## La2IrPt3Sn4 [P-4m2]
r2SCAN meta-GGA results
average volume of lanthanum atoms by Bader partitioning: 22.7 Å3
average volume of iridium atoms by Bader partitioning: 24.5 Å3
average volume of platinum atoms by Bader partitioning: 25.7 Å3
average volume of tin atoms by Bader partitioning: 19.6 Å3